Calculations on the (11-20) surface plane of InGa2Al2As5 in #160 (6.1 Å thick layer) with GGA-PBEsol yield an ionization potential (IP) of 5.2 eV.
With PBE+D4, we obtain for the (100) surface plane of monoclinic Ga2O3 (6.0 Å thick layer) an ionization potential (IP) of 7.0 eV.
With GGA-PBE, we obtain for the (010) surface plane of TiGeO4 in #65 (16.3 Å thick layer) an ionization potential (IP) of 7.6 eV.
With RPBE+D3, we obtain for the (100) surface plane of stishovite (SiO2) (8.4 Å thick layer) an ionization potential (IP) of 8.5 eV. Experiment gives SiO2 (amorphous) an ionisation energy of 9.4 eV.
Calculations on the (11-20) surface plane of In2GaAsSb2 in #156 (6.6 Å thick layer) with GGA-PBE yield an ionization potential (IP) of 4.7 eV.
Calculations on a nanosheet of Ge2PBr in #31 (number of layers: 1) with vdW-DF-cx yield an ionization potential (IP) of 5.4 eV.
Calculations on the (111) surface plane of CaF2 in #225 (6.4 Å thick layer) with GGA-PBE yield an ionization potential (IP) of 8.0 eV. In experiments on CaF2 (Fm-3m), the ionisation energy is 11.96 eV (printed as work function, Fermi energy plus half the gap).
With GGA-PBEsol, we obtain for the (11-20) surface plane of BeGeAs2 in #156 (9.5 Å thick layer) an ionization potential (IP) of 5.1 eV.